First-principles data

(21$\bar{3}$0) hcp hafnium metal surface (#194) | r2SCAN | surface energy: 2.05 J/m²